Task: estimate the rVV10 result for C<sub>7</sub>H<sub>5</sub>Cl<sub>2</sub>NO<sub>2</sub> (P-1) (in the unit cell of C<sub>7</sub>H<sub>5</sub>Br<sub>2</sub>NO<sub>2</sub>) (remark: doubtful).
Answer: hole eff. mass (directional harmonic avg.) 3.800 m_e

Task: estimate the r2SCAN meta-GGA result for Cs<sub>2</sub>HI (P4/mbm) (ε<sub>biax</sub> = +0.5% in the (001) plane).
Answer: hole eff. mass (directional harmonic avg.) 3.247 m_e, E<sub>strained</sub> − E<sub>unstrained</sub> 0.100 meV atom⁻¹ and average in-plane stress (tensile positive) 0.110 GPa

Q: What does revTPSS give for ZrMoWO<sub>8</sub> (Cm) (at a pressure of 3 GPa)?
A: The hole eff. mass (directional harmonic avg.) is 1.838 m_e.

Q: What does DFT (PBEsol) give for Li<sub>2</sub>CaPH (Cmcm)?
A: The hole eff. mass (directional harmonic avg.) is 0.395 m_e.

Task: estimate the DFT (PBEsol) result for Ba<sub>2</sub>Ca<sub>2</sub>AsBiS (I4mm) (in the unit cell of Ba<sub>2</sub>Ca<sub>2</sub>SbBiS).
Answer: hole eff. mass (directional harmonic avg.) 0.219 m_e

Q: What does r2SCAN+D3(BJ) give for C4H4O2 (P21) (at 1 GPa) (remark: doubtful: two programs disagree under rVV10)?
A: The hole eff. mass (directional harmonic avg.) is 2.888 m_e.

Q: What does DFT (PBEsol) give for MgBe<sub>3</sub>Ge<sub>4</sub>P<sub>8</sub> (C2) (ε<sub>biax</sub> = -0.75% in the (001) plane)?
A: The hole eff. mass (directional harmonic avg.) is 0.304 m_e, the E<sub>strained</sub> − E<sub>unstrained</sub> is 1.241 meV atom⁻¹ and the average in-plane stress (tensile positive) is -1.373 GPa.

Task: estimate the r2SCAN meta-GGA result for Ga<sub>4</sub>Al<sub>3</sub>NP<sub>6</sub> (R3m).
Answer: hole eff. mass (directional harmonic avg.) 0.306 m_e

Task: estimate the v2-sregTM result for CBr2Se4 (Pna21).
Answer: hole eff. mass (directional harmonic avg.) 2.190 m_e

Task: estimate the DFT (PBEsol) result for Bi<sub>6</sub>O<sub>8</sub>Se (R-3) (in the unit cell of Bi<sub>6</sub>O<sub>8</sub>S).
Answer: hole eff. mass (directional harmonic avg.) 1.694 m_e and median of the energy distribution of optical transitions 4.546 eV

Q: What does DFT (PBEsol) give for NaLiMgZrSe<sub>4</sub> (P2/m) (-1.5% strain along the [100] axis, no transverse cell relaxation)?
A: The hole eff. mass (directional harmonic avg.) is 0.395 m_e, the E<sub>strained</sub> − E<sub>unstrained</sub> is 1.447 meV atom⁻¹ and the uniaxial stress σ (positive in tension) is -1.413 GPa.

Task: estimate the DFT-LDA result for NaTlBr<sub>2</sub>Cl<sub>2</sub> (Cm) (remark: doubtful).
Answer: hole eff. mass (directional harmonic avg.) 1.697 m_e